First-principles data

PET-OMat-S (machine-learned potential) gives TiWCoPtSi$_4$ [Cm, #8] (remark: doubtful: the cell and its end members may not have kept one structure) a formation energy referenced to the P2/m phases of TiWPt$_2$Si$_4$ and TiWCo$_2$Si$_4$ of 8.281 meV atom⁻¹.